Simulation summary

Crystal, Space group, Theory, Eg^dir − Eg (DD-r2SCANH) [eV]
KNa2(IO3)3, P3c1, DD-r²SCANH with spin-orbit coupling, 0.00
LiC2O2, I-4, DD-r²SCANH, 0.12